Within r²SCAN+rVV10, a 5-atom antimony cluster supported on monolayer PtSe₂ in the 1T phase (lowest-energy 2D structure, lying flat) (remark: the flat form isn't level) is found to have a shortest Sb-Sb distance within the cluster of 2.72 Å, a shortest distance to a surface Se atom of 2.99 Å, a net Bader charge on the cluster of 0.25 e, a net Hirshfeld spin moment on the cluster of 0.5 μB and an adhesion energy against the free cluster frozen in this shape (positive if bound) of 1.18 eV.